{"compound": "CaCuY₂", "space_group": "No. 123", "system": "Au_{Cu} defect, 1 in every 8 substituted", "method": "LDA", "remark": "doubtful: it includes the strain energy of another functional's geometry", "energy of substitution [eV]": -1.38}
{"compound": "IrNiO₄", "space_group": "No. 109", "method": "HSE06", "remark": "doubtful: it includes the strain energy of another functional's geometry", "formation enthalpy [eV per atom]": -0.77}
{"compound": "ordered In₀.₅Ga₀.₅S", "space_group": "No. 186", "system": "two-dimensional (2D) nanosheet, layer count 3", "method": "rev-vdW-DF2", "remark": "doubtful", "E_vac − E_VBM [eV]": 6.50}
{"compound": "MgSc2HfN4", "space_group": "P2/m", "system": "neutral Sc vacancy (site 2 of 2), 32-atom cell, from the pure elements", "method": "r²SCAN", "formation enthalpy [eV]": 10.19}
{"compound": "AgAl₆CuNi₂", "space_group": "No. 156", "system": "(112̄0) facet, thickness t = 6.2 Å", "method": "PBEsol", "remark": "doubtful", "N(E) within ~0.2 eV of EF [states/eV per atom]": 0.397}
{"compound": "Ni₃Pt₂", "space_group": "No. 6", "method": "PBEsol+DMFT", "largest screened d-shell local moment in the paramagnetic phase [Bohr magnetons]": 0.470, "largest instantaneous d-shell magnetic moment [Bohr magnetons]": 1.061, "effective mass enhancement": 2.050}
{"compound": "AgHfZr₂", "space_group": "No. 123", "system": "(110) facet, thickness t = 6.7 Å", "method": "HSE12s", "remark": "doubtful: it includes the strain energy of another functional's geometry", "surface energy [J m⁻²]": 1.75}
{"compound": "NaNiO₂", "space_group": "No. 14", "method": "HSE06", "calculated bandgap [eV]": 1.96}
{"compound": "CuRuZn₂", "system": "thin film exposing the (110) face, ~8 Å thick, outermost Cu replaced by Pd", "method": "HSE06", "N(E) within ~0.2 eV of EF [states/eV per atom]": 0.537}
{"compound": "Ga₅IrSc₃", "space_group": "No. 157", "system": "neutral V_{Ga} defect (9-fold site), supercell size: 27 atoms, reference: pure elements", "method": "PET-OMat-S (machine-learned potential)", "formation enthalpy [eV]": 1.63}
{"compound": "La2NiSn4", "space_group": "Amm2", "system": "(010) surface, 9.0 Å film", "method": "r²SCAN", "N(E) within ~0.2 eV of EF [states/eV per atom]": 0.716}
{"compound": "Pb₈S₃Se₃Te₂", "space_group": "No. 6", "system": "Al_{Pb} defect (site 1 of 8), 1 in every 16 substituted", "method": "r²SCAN", "unit cell dimension a [Å]": 7.516, "cell parameter along the b axis [Å]": 4.391, "c [Å]": 14.45, "avg. dopant–NN distance (6 neighbors) [Å]": 2.639, "lattice volume change on a per-atom basis [%]": -0.702}
{"compound": "Cd₂Hg₂S₃Se₃Zn₂", "space_group": "No. 8", "method": "v2-sregTM", "conduction-band effective mass [mₑ]": 0.08}
{"compound": "Ru₅Ta₂V", "space_group": "No. 55", "method": "r²SCAN", "unit cell dimension a [Å]": 5.343, "cell parameter along the b axis [Å]": 10.34, "c [Å]": 4.226}
{"compound": "BiIn", "space_group": "No. 187", "method": "r²SCAN", "unit cell dimension a [Å]": 3.475, "c [Å]": 5.621, "D_calc [g/cc]": 9.149, "mean nearest-neighbour distance [Å]": 3.453, "smallest interatomic separation [Å]": 3.453}
{"compound": "N₂Sc₂Zr", "space_group": "No. 166", "system": "(112̄0) facet, thickness t = 11.2 Å", "method": "HSE06", "N(E) within ~0.2 eV of EF [states/eV per atom]": 0.387}